With r²SCAN+D3(BJ), we obtain for substitutional cadmium on the silver site (Cd(Ag)) in AgCN4H4 in P-1 (1 in 4) a total magnetic moment per cell of 1 μ_B and a largest local spin magnetic moment μ_spin of 0.160 μ_B. With B3PW91, we obtain for the neutral oxygen vacancy (V(O)) (site 2 of 4) in HfGe3O8 in P2/m (48-atom cell) a calculated largest energy gap near the Fermi level of 2.270 eV and a calculated occupied-unoccupied gap of 2.270 eV. With PET-MAD-S 1.6 (machine-learned potential), we obtain for In3Ga2AlGeSb5 in Fmm2 (far pair) a defect–defect interaction energy (negative if attractive) of -0.025 eV. With HSE06, we obtain for Sc2Pt2Ga3Al(010) in Cm (10.5 Å film) a WF of 4.44 eV. Calculations on substitutional aluminum on the magnesium site (Al(Mg)) (site 4 of 5) in Mg12In3Ga in P4/mmm (1 in 48) with HSE06 yield a density of states N(E) averaged over approximately EF ± 0.4 eV of 0.330 states/eV per atom. With PBEsol, we obtain for CsTiTe2 in C2/c a ΘD (elastic) of 113.0 K. Calculations on the neutral cobalt vacancy (V(Co)) in cobalt carbodiimide in P6_3/mmc (32-atom cell, from the pure elements) with r²SCAN+rVV10 (remark: doubtful: it includes the strain energy of another functional's geometry) yield a formation enthalpy of -0.65 eV. With HISS, we obtain for CaPtP(110) in Pmc2_1 (3.8 Å film) an EA of 1.82 eV.